DFT results

Task: estimate the PBEsol ΔSCF on r2SCAN geometries result for a Ta atom (bonded to 6 O at 1.86 to 2.22 Å; 3.5 Å into the amorphous Ta2O5 from the electrode's outer plane) in a stack of amorphous Ta2O5 between TiN(001) electrodes with 5.2 more O per nm² (remark: atoms' shifts narrowly missed their lab check; one small model of the interface; the oxide's binding energies are probably too high).
Answer: Ta 4f binding energy relative to gas-phase TaF$_{5}$ (solid referenced to the Fermi level, gas to the vacuum level) -10.27 eV

Q: What does PBEsol give for the fcc Cu Σ19(331)[1$\bar{1}$0] STGB containing a solute O atom (one solute atom per 1.11 nm²) (remark: the same calculation in r2SCAN missed its lab check)?
A: The segregation energy at the most stable site, relative to an interstitial site in bulk Cu (negative = favorable segregation) is -1.11 eV.